First-principles data

With r2SCAN, we obtain for one F atom replacing one O atom in a-InGaZnO4 (threefold O site in the pristine host, with Zn at 1.96 Å and In at 2.03 and 2.08 Å) (remark: a learned potential made the glass; not checked against measurements; one site in one model; the ion has left its site, so it's more like an interstitial near a neutral vacancy; includes a lasting rearrangement of the glass) a transition level below conduction band (+1/-1) of -0.28 eV.